Simulation summary

[DFT-r2SCAN] Ga₅IrSc₃ (10-10) surface [P-62m], d_slab = 11.4 Å: work function = 3.61 eV
[HISS] CmAs [Fm-3m], (001) surface, 11.6 Å film (remark: doubtful): work function = 3.99 eV
[DFT-r2SCAN] NbPt₃Rh, (001) film, thickness ≈ 8 Å, indexed as {110} in the underlying tetragonal cell, Ta substituted for the outermost Nb: work function = 5.05 eV
[DFT-HSE06] SeZr₂ (11-20) surface [P6₃/mmc], d_slab = 5.2 Å: work function = 3.55 eV
[DFT-r2SCAN] Hf2AlC MAX phase [P63/mmc], (10-10) surface, 11.2 Å film: work function = 3.87 eV
[DFT (LDA)] AgAl₆ (11-20) surface [R-3m], d_slab = 7.2 Å: work function = 4.17 eV
[DFT-PBEsol] In3Sn [Pm-3m], (111) surface, 10.8 Å film: work function = 3.91 eV
[DFT-HSE06] LuRhSn (10-10) surface [P-62m], d_slab = 19.5 Å: work function = 3.89 eV
[r2SCAN+SOC] Ge₆MoZr₂ (001) surface [C222], d_slab = 13.7 Å: work function = 3.55 eV
[DFT-r2SCAN] InLaMgZn (110) surface [F-43m], d_slab = 10.2 Å: work function = 3.75 eV
[HSE03] AsFe₃ (10-10) surface [P6₃/mmc], d_slab = 4.3 Å (remark: doubtful): work function = 4.26 eV
[TASK] AgPdSr₂ (010) surface [P2₁/m], d_slab = 6.9 Å: work function = 2.23 eV
[DFT-r2SCAN] CaLaYAg [P4mm], (110) surface, 10.2 Å film: work function = 2.92 eV
[DFT-r2SCAN] BeZnGe2As4 [I-42m], (100) surface, 5.5 Å film: work function = 4.74 eV
[SG4] C₂N₂Nb₃Zr (110) surface [P4/mmm], d_slab = 11.1 Å: work function = 3.20 eV
[HSE12s] IPSrZr (11-20) surface [R3m], d_slab = 6.0 Å (remark: doubtful: this k-mesh is coarse for a metal): work function = 2.35 eV
[DFT-r2SCAN] Ge₆Ni₆Y (10-11) surface [P6/mmm], d_slab = 11.5 Å: work function = 4.73 eV
[DFT (LDA)] Ga₈MgPd₆, (10-11) film, ~12 Å thick, indexed on the ordered crystal's axes: work function = 4.59 eV
[DFT-r2SCAN] NbCoAl [Pnma], (010) surface, 7.7 Å film: work function = 4.61 eV
[DFT-PBEsol] Ge₂La₂Sc (100) surface [P4/mbm], d_slab = 11.2 Å: work function = 2.58 eV
[DFT-r2SCAN] C49 Si₂Ti (110) surface, d_slab = 6.8 Å: work function = 3.33 eV; vs experiment: Si2Ti (Fddd): work function = 4 eV (approximate mid-value of reported values)
[DFT-PBEsol] PtAg [R-3m], (0001) surface, 9.4 Å film: work function = 4.92 eV
[DFT (LDA)] In₆Y (101) surface [P4/nbm], d_slab = 7.7 Å: work function = 4.37 eV
[OFR2] As₂GeNi₅, (001) film, thickness ≈ 11 Å, indices referred to the ordered cell, Sb substituted for the outermost As: work function = 4.55 eV